Calculated properties

formula; case; functional; remark; bond length d(O-O) [angstrom]; highest harmonic vibrational frequency of the defect atoms (host fixed) [cm⁻¹]; mean atoms-in-molecules (AIM) charge of that oxygen [e]
O interstitial in amorphous InGaZnO4; charge 0, as a peroxide ion, with O bonded to Zn at 1.95 Å, Zn at 2.06 Å, and O bonded to Ga at 1.90 Å, In at 2.32 Å; r²SCAN; a learned potential made the glass; 1.483; 876; -0.70
an interstitial O2 molecule in amorphous In-Ga-Zn oxide (In:Ga:Zn = 3:2:1); charge -1, as a superoxide ion, with O bonded to Ga at 2.12 Å, In at 2.45 Å, and O bonded to In at 2.33 Å; r²SCAN; a learned potential made the glass; 1.321; 1186; -0.41
self-trapped hole center in the peroxide configuration (q = +2) in amorphous In-Ga-Zn oxide (2:1:2 cation ratio); charge +2, as a peroxide ion, with O bonded to Zn at 1.94 Å, Zn at 2.06 Å, Zn at 2.48 Å, and O bonded to Zn at 2.02 Å, Ga at 2.17 Å, Zn at 2.25 Å, Zn at 2.48 Å; r²SCAN; "a learned potential made the glass; the holes would rather be in the valence band"; 1.519; 782; -0.72
interstitial O2 molecule in a-InZnO with In:Zn = 5:1; charge -1, as a superoxide ion, with O bonded to Zn at 2.44 Å, In at 2.60 Å, and O bonded to In at 2.27 Å, In at 2.38 Å; r²SCAN; a learned potential made the glass; 1.334; 1088; -0.43
self-trapped holes (a peroxide at charge +2) in amorphous In-Ga-Zn oxide (In:Ga:Zn = 3:1:2); charge +2, as a peroxide ion, with O bonded to Ga at 1.96 Å, In at 2.36 Å, and O bonded to Zn at 2.17 Å, In at 2.26 Å; r²SCAN; a learned potential made the glass; 1.497; 838; -0.71
an interstitial O2 molecule in amorphous In2O3; charge 0, as a triplet O2 molecule, with O bonded to no metal, and O bonded to no metal; r²SCAN; a learned potential made the glass; 1.222; 1428; -0.11
interstitial O2 molecule in amorphous In-Ga-Zn oxide (In:Ga:Zn = 1:3:2); charge -2, as a peroxide ion, with O bonded to Ga at 2.01 Å, Ga at 2.22 Å, In at 2.34 Å, Zn at 2.48 Å, and O bonded to Zn at 1.96 Å, In at 2.26 Å, In at 2.62 Å; r²SCAN; a learned potential made the glass; 1.473; 880; -0.72
interstitial O2 molecule in a-InZnO with In:Zn = 1:1; charge -2, as a peroxide ion, with O bonded to Zn at 2.10 Å, In at 2.24 Å, Zn at 2.37 Å, and O bonded to Zn at 2.08 Å, In at 2.28 Å, Zn at 2.30 Å; r²SCAN; "a learned potential made the glass; in a larger cell the conduction band may take its electrons"; 1.489; 824; -0.72
interstitial O in non-crystalline In-Ga oxide of metal ratio In:Ga = 3:1; charge 0, as a peroxide ion, with O bonded to In at 2.13 Å, In at 2.32 Å, In at 2.38 Å, and O bonded to In at 2.14 Å, In at 2.15 Å; r²SCAN; a learned potential made the glass; 1.493; 881; -0.71